Calculated properties

Rh(cyclo[CCH₂CH₂CHCHCH₂CH₂CH])(cyclopentadienyl) adsorbed on Rh(100); RPBE//rev-vdW-DF2 (remark: the same calculation in rev-vdW-DF2 missed its lab check; an adsorbate's ring lies on the surface, and has nearly left its metal); formation energy (against Rh(s), CH4(g) and H2(g)): 15.26 eV
missing O atom near the interface of amorphous La₂O₃ with amorphous SiO₂, distance to interface 2 = 4.6 Å, in a-SiO₂, Si coordination number 2, EF − E_VBM(a-La₂O₃) = 0, μ from the O₂ molecule; DFT-r2SCAN (remark: one site in one model; the defect moves or rebonds away from this site; not converged with the cell's size; an unsure charge correction; not checked against measurements); formation energy (charge +2): -0.23 eV
H(ads) on Mo₃Si(110) (Si termination, N precoverage 11.8 nm⁻²), lateral cell area: 1.35 nm²; RPBE//rev-vdW-DF2 (remark: the same calculation in rev-vdW-DF2 missed its lab check on clean surfaces; the surface itself rearranges; the layer rearranges into a higher form than its reference, and a lower one may exist; the layer has a lower arrangement that the search missed; may include a further rebuilding of the surface); formation energy (against H2(g)): -0.92 eV; change in adsorption energy from the clean surface (positive if weaker): -0.99 eV
CH₃C(CH₂)NC(CH₂)NC(CH₂)CH₃ adsorbed on the Al/Cu-terminated (001) surface of η2-CuAl, indexed with b < c < a; optB88-vdW//rev-vdW-DF2 (remark: the same calculation in rev-vdW-DF2 missed its lab check); formation energy (against CH4(g), NH3(g) and H2(g)): 6.54 eV
SiH₃SiHSiH₃ on the Si-terminated TiSi₂(111) slab (Strukturbericht C54, initial I adatom density 5.9 per nm²), lateral cell area: 1.36 nm²; optB88-vdW//rev-vdW-DF2 (remark: the same calculation in rev-vdW-DF2 missed its lab check on clean surfaces; the surface itself rearranges; the layer rearranges into a higher form than its reference, and a lower one may exist; the layer has a lower arrangement that the search missed); formation energy (against SiH4(g) and H2(g)): -0.01 eV; change in adsorption energy from the clean surface (positive if weaker): 0.68 eV
atomic H adsorbed on Si-terminated IrSi(011) (axes b < a < c) precovered with 5.1 Cl per nm², 1.57 nm² cell; RPBE//rev-vdW-DF2 (remark: the same calculation in rev-vdW-DF2 missed its lab check on clean surfaces); formation energy (against H2(g)): -0.38 eV; change in adsorption energy from the clean surface (positive if weaker): -0.15 eV
SiH₃ adsorbed at 5.7 Cl nm⁻² precoverage on the Ni-terminated δ-Ni₂Si(100) surface (axes b<a<c), lateral cell area: 1.05 nm²; r2SCAN+rVV10//rev-vdW-DF2 (remark: the same calculation in rev-vdW-DF2 missed its lab check on clean surfaces); formation energy (against SiH4(g) and H2(g)): -1.55 eV; change in adsorption energy from the clean surface (positive if weaker): 0.64 eV
interstitial hydrogen near the Si(001)/SiO₂ interface (model 2), d = 7.0 Å into Si, interface 2, q = +1: bonded to 2 Si, q = -1: bonded to 1 Si, EF at VBM of Si, referenced to H₂ molecules; HISS (remark: one site in one model; its depth differs with its charge; not checked against measurements); formation energy (charge -1): 2.75 eV
HCOO(ads) on Ir(211) (1.6 CH3C5H4/nm² preadsorbed), lateral cell area: 1.82 nm²; rev-vdW-DF2 (remark: this method missed its lab check on clean surfaces); formation energy (against H2O(g), CH4(g) and H2(g)): 0.42 eV
interstitial H near the interface of amorphous Al2O3 on ZnO(11-20), 2.7 Å into the amorphous Al2O3 from interface 1, bonded to 1 O at charge +1, bonded to 2 Al at charge -1, Fermi level at the VBM of ZnO, against H2 molecules; HISS (remark: one site in one model; not converged with the cell's size; not checked against measurements); formation energy (charge +1): -4.25 eV; formation energy (charge 0): 2.74 eV
V_O+H complex in a-InSiO with In:Si = 14:1, averaged across sites, EF at the CBM, relative to half the O₂ and half the H₂ energies; HSE06 (relaxed in HSE06) (remark: a learned potential made the glass; not checked against measurements); formation energy (charge +1): 2.64 eV
Ru(C₂H₅)Cl₃ on Al/Ru-terminated RuAl(110); optB88-vdW//rev-vdW-DF2 (remark: the same calculation in rev-vdW-DF2 missed its lab check); formation energy (against Ru(s), CH4(g), HCl(g) and H2(g)): -1.99 eV
F_i in a-In-Ga-Zn-O (In:Ga:Zn = 4:2:3), site where it relaxes to a fluoride ion in the -1 charge state, d(F–Zn) = 2.05 Å, d(F–In) = 2.19, 2.31 Å, EF = EC, μ_F = ½E(F₂); HSE06 (relaxed in HSE06) (remark: a learned potential made the glass; not checked against measurements; one site in one model; includes a lasting rearrangement of the glass); formation energy (charge -1): -3.90 eV
Ta(ads) on TaSi₂(101̄2) (Si termination, Cl precoverage 5.2 nm⁻²), lateral cell area: 1.53 nm²; rev-vdW-DF2 (remark: this method missed its lab check on clean surfaces; the surface itself rearranges); formation energy (against Ta(s)): 1.49 eV; change in adsorption energy from the clean surface (positive if weaker): 0.57 eV
Ni(CH3C(CH2)CH3)Cl adsorbed on Al-terminated NiAl(100); optB88-vdW//rev-vdW-DF2 (remark: the same calculation in rev-vdW-DF2 missed its lab check; a bond is so stretched that an adsorbate may be little more than its pieces); formation energy (against Ni(s), CH4(g), HCl(g) and H2(g)): -0.48 eV
O_i in a-In-Ga-Zn-O (In:Ga:Zn = 3:1:1), site where it relaxes to a peroxide ion at charge 0, O bonded to In (2.23, 2.26 Å) and its partner O to In (2.08 Å), Ga (2.14 Å), EF at the conduction band bottom, against ½O₂; DFT-HSE06 (remark: a learned potential made the glass; not checked against measurements, and a related check on crystals missed; one site in one model; includes a lasting rearrangement of the glass); formation energy (charge -2): -0.35 eV
Ni(CO)3 adsorbed on Al-terminated Ni2Al3(10-11); rev-vdW-DF2 (remark: this method missed its lab check; a bond is so stretched that an adsorbate may be little more than its pieces; some starts fell apart, so it may be short-lived); formation energy (against Ni(s), CH4(g), H2O(g) and H2(g)): 3.96 eV
Si-site vacancy close to the interface of a HfO₂/SiO₂ bilayer on Si(110), SiO₂ on the upper Si(110) face, interface 1, 2.8 Å into the Si, site with 4 Si bonds, EF = E_VBM(Si), μ from Si; HISS (remark: one site in one model; includes a wider rearrangement of the stack; not checked against measurements); formation energy (charge +1): 2.82 eV
HfCp(NH)Cl adsorbed on Hf/N-terminated HfN(100); rev-vdW-DF2 (remark: this method missed its lab check); formation energy (against Hf(s), CH4(g), HCl(g), NH3(g) and H2(g)): 0.24 eV
missing O atom near the interface of amorphous La₂O₃ with amorphous HfO₂, distance to interface 2 = 5.2 Å, in a-HfO₂, Hf coordination number 3, EF − E_VBM(a-La₂O₃) = 0, μ from the O₂ molecule; DFT-r2SCAN (remark: one site in one model; includes a wider rearrangement of the stack; not converged with the cell's size; a lower structure may be missing; not checked against measurements); formation energy (charge +2): 0.63 eV
Ga-on-Si substitution near the SiO₂/polar GaN interfaces, 5.9 Å into the amorphous SiO2 from interface 1, the Ga face, (0001), of GaN against SiO2, at a site bonded to 4 O, Fermi level at the VBM of GaN, against α-Ga and Si; HISS (remark: one site in one model; a hybrid's energy for a metal is a doubtful reference; not checked against measurements); formation energy (charge 0): 6.30 eV; formation energy (charge -1): 6.87 eV
OOH adsorbed on Ru(0001) precovered with 5.9 CH3 per nm², 1.02 nm² cell; rev-vdW-DF2 (remark: this method missed its lab check on clean surfaces; an adsorbed state may be short-lived); formation energy (against H2O(g) and H2(g)): 3.06 eV
V_Ge near the fully strained Si₀.₅Ge₀.₅/Si(001) heterointerface, 7.7 Å inside the Si₀.₅Ge₀.₅ at interface 1, a site bonded to 3 Ge and 1 Si, Fermi level at Si₀.₅Ge₀.₅ VBM, with Ge as reservoir; DFT-r2SCAN (remark: one site in one model; the defect moves or rebonds away from this site; not checked against measurements); formation energy (charge -2): 3.08 eV
interstitial H near the interface of orthorhombic HfO2(100) on amorphous SiO2, 4.0 Å into the orthorhombic HfO2 from interface 2, bonded to 1 O at charge +1, bonded to 3 Hf at charge -1, Fermi level at the VBM of orthorhombic HfO2, against H2 molecules; HISS (remark: one site in one model; the H stays a proton, with its electrons on the stack's own atoms; not checked against measurements); formation energy (charge 0): 2.60 eV